DFT results

self-trapped-hole peroxide state (q = +2) in amorphous InGaZnO4 quenched at 270 K/ps, on atoms within a few Å of an O site at the top of the valence band, originally bonded to Zn at 1.84 Å, Ga at 1.89 Å, Zn at 1.92 Å / DD-PBE0 (remark: a learned potential made the glass; not checked against measurements, and a related check on crystals missed; one site in one model) / transition level ε(+2/0) measured down from the CBM 2.09 eV / transition level ε(+2/0) measured from the VBM 1.42 eV